RPBE-D3//r2SCAN+rVV10 run on Ti(OMe)4 adsorbed on Si(100)-(2×1), with one OH and one H on each dimer, and every OH on the same side of the row, coverage 0.85 per nm², intact (remark: not checked against measurements; counts from the monomer, though the vapour can be largely dimers; at best metastable, as a reacted form is lower in r2SCAN+rVV10) finished: adsorption energy (negative if bound) = -0.83 eV
r2SCAN+rVV10 run on SiCl4 adsorbed on α-cristobalite SiO2(101) with 4.9 Si-H per nm², coverage 0.61 per nm², intact (remark: not checked against measurements) finished: adsorption energy (negative if bound) = -0.32 eV
rev-vdW-DF2//r2SCAN+rVV10 run on Ta(NtBu)(NEtMe)3 adsorbed on hydroxylated α-Al2O3(0001), with 15.3 bridging OH per nm², coverage 0.73 per nm², intact (remark: not checked against measurements) finished: adsorption energy (negative if bound) = -0.97 eV
r2SCAN+rVV10//rev-vdW-DF2 run on PF3 adsorbed on Rh(111) precovered with 3.0 PF3 per nm², 1.01 nm² cell (remark: the same calculation in rev-vdW-DF2 missed its lab check on clean surfaces; the slab's lower magnetic state isn't used) finished: adsorption energy (negative if bound) = -2.38 eV, change in adsorption energy from the clean surface (positive if weaker) = -0.11 eV
HSE06-D3//r2SCAN+rVV10 run on atomic Cl adsorbed on bare monoclinic HfO2(-111), coverage 0.76 per nm² (remark: not checked against measurements) finished: adsorption energy (negative if bound) = -1.58 eV, adsorption energy (against half a free Cl2 molecule) = -0.27 eV
vdW-DF2 run on CH3 adsorbed on Ru(0001) bearing a monolayer H overlayer in fcc hollows, coverage 0.99 per nm², intact (remark: not checked against measurements; at best metastable, as a reacted form is lower in r2SCAN+rVV10) finished: adsorption energy (negative if bound) = -0.90 eV
HSE06-D3//r2SCAN+rVV10 run on SiPh(OMe)3 adsorbed on bare Cu2O(111), coverage 0.81 per nm², intact (remark: not checked against measurements; the surface is metastable, as it has a lower form) finished: adsorption energy (negative if bound) = -2.81 eV
rev-vdW-DF2 run on SiH3N(C(CH3)(NCH3))(CH3) adsorbed on Ni/Si-terminated NiSi(010) (axes b < a < c) (remark: this method missed its lab check) finished: adsorption energy (negative if bound) = -2.10 eV, formation energy (against CH4(g), NH3(g), SiH4(g) and H2(g)) = 2.17 eV
optB88-vdW//rev-vdW-DF2 run on F(ads) on Mo(110) predosed with O to 10.7 atoms per nm², 1.12 nm² cell (remark: the same calculation in rev-vdW-DF2 missed its lab check on clean surfaces; the layer has a lower arrangement that the search missed) finished: adsorption energy (negative if bound) = -4.98 eV, change in adsorption energy from the clean surface (positive if weaker) = 0.20 eV
r2SCAN+rVV10 run on HCl on the (0001) surface of θ-TaN with a full NH layer in the positions of the next N, coverage 1.12 per nm², intact (remark: not checked against measurements; an idealized termination; at best metastable, as a reacted form is lower in r2SCAN+rVV10) finished: adsorption energy (negative if bound) = -0.40 eV
rev-vdW-DF2//r2SCAN+rVV10 run on HfCp(NMe2)3 adsorbed on amorphous Si2N2O with 1.7 NH2, 3.4 OH and 3.4 NH per nm², coverage 0.85 per nm², intact (remark: not checked against measurements; one small patch, and a learned potential made the glass; the surface is metastable, as it has a lower form) finished: adsorption energy (negative if bound) = -0.86 eV
RPBE-D3//r2SCAN+rVV10 run on SiH4 adsorption on Ge(100)-2×1 with a single H on each atom of every dimer, coverage 0.78 per nm², intact (remark: not checked against measurements) finished: adsorption energy (negative if bound) = -0.19 eV
CCSD(T)-corrected RPA+rSE//r2SCAN+rVV10 run on acetic acid adsorbed on β-Si3N4(0001) with 6.0 NH2 and 6.0 NH per nm², coverage 0.67 per nm², intact (remark: not checked against measurements) finished: adsorption energy (negative if bound) = -0.63 eV
HSE06-D3//r2SCAN+rVV10 run on CO adsorbed on bare Si0.5Ge0.5(100), with buckled dimers (p(2×2)), coverage 0.82 per nm², intact (remark: the same calculation in r2SCAN+rVV10 missed its lab check; one random arrangement of the alloy) finished: adsorption energy (negative if bound) = -1.00 eV
r2SCAN+rVV10//rev-vdW-DF2 run on HN(CH3)2 adsorbed on Al/Sc-terminated Al3Sc(111) (remark: the same calculation in rev-vdW-DF2 missed its lab check) finished: adsorption energy (negative if bound) = -1.22 eV, formation energy (against CH4(g), NH3(g) and H2(g)) = 0.89 eV